Computed values

PET-OMat-S (machine-learned potential) gives LuCoMnO4 (R3m) (remark: without LO-TO splitting) a highest Γ-point phonon frequency of 664 cm⁻¹.

LDA gives trigonal Ga2AlAs3 (P3m1) (remark: without LO-TO splitting) a highest Γ-point phonon frequency of 372 cm⁻¹.

MACE-MPA-0 (machine-learned potential) predicts that MgZn3O4 (Cm) (-2.4% biaxial strain in the (100) plane) (remark: without LO-TO splitting) has a highest Γ-point phonon frequency of 534 cm⁻¹.

PBEsol gives a two-dimensional crystal of SnSSe (+0.8% biaxial strain in its plane) (remark: without LO-TO splitting) a highest Γ-point phonon frequency of 321 cm⁻¹.

PBE+D3(BJ) gives rhombohedral SbI3 (R-3) (remark: without LO-TO splitting) a highest Γ-point phonon frequency of 164 cm⁻¹. Experimentally, SbI3 (R-3) has a highest zone-centre phonon of 177 cm⁻¹ (powder, Au mode, dispersed in Nujol, infrared absorption).

PBEsol predicts that trigonal ScInN2 (P3m1) (-3% biaxial strain in the (0001) plane, other dimensions held) (remark: without LO-TO splitting) has a highest Γ-point phonon frequency of 611 cm⁻¹.

PET-MAD-S 1.6 (machine-learned potential) gives tetragonal PbZnTe2 (P-4m2) (remark: without LO-TO splitting) a highest Γ-point phonon frequency of 159 cm⁻¹.

Stillinger-Weber (force field) predicts that a two-dimensional crystal of MoTe2 (+4.8% uniaxial strain along a shortest lattice vector, other dimensions held) (remark: without LO-TO splitting) has a highest Γ-point phonon frequency of 332 cm⁻¹.